Calculated properties

crystal & space group & case & theory & remark & result \\
\hline
Pb$_2$ZrTiO$_6$ & Amm2, no. 38 & +1% uniaxial strain along [010] & PET-OMat-S (machine-learned potential) & - & atomic volume 14.3 Å^3/atom \\
Mn4Pd2AlBi & Cm & - & PET-OMat-S (machine-learned potential) & not the ground state & bulk modulus K 71 GPa \\